Calculated properties

According to MACE-MPA-0 (machine-learned potential), ordered Ta0.25Nb0.75P (space group C2/m) has a lowest zone-center optical phonon frequency (negative if imaginary) of -116.0 cm⁻¹.
At the PBE+D3(BJ) level, InS (indium monosulfide) (space group P63/mmc) shows a lowest zone-center optical phonon frequency (negative if imaginary) of 21.61 cm⁻¹.
According to MACE-MPA-0 (machine-learned potential), Ga2LaO6Y (space group P3m1) has a lowest zone-center optical phonon frequency (negative if imaginary) of -28.54 cm⁻¹.
At the LDA level, AgI3K2 (space group P-3m1) shows a lowest zone-center optical phonon frequency (negative if imaginary) of 45.93 cm⁻¹.
According to GGA-PBEsol, N2NaTa (space group R-3m) (+3% equibiaxial strain in (0001)) has a lowest zone-center optical phonon frequency (negative if imaginary) of -127.4 cm⁻¹, an average high-frequency dielectric constant of 9.169 and an isotropically averaged refractive index n(λ → ∞) of 3.028.
At the PET-OMat-S (machine-learned potential) level, K4P2Zn (space group R-3m) (keeping the K4CdP2 lattice) shows a lowest zone-center optical phonon frequency (negative if imaginary) of 53.51 cm⁻¹.
At the PET-MAD-S 1.6 (machine-learned potential) level, C2Ge2PbSi3 (space group Pmm2) shows a lowest zone-center optical phonon frequency (negative if imaginary) of 46.39 cm⁻¹.
At the PET-OMAD-S (machine-learned potential) level, Nb2S5 (space group I4/mmm) shows a lowest zone-center optical phonon frequency (negative if imaginary) of -61.45 cm⁻¹.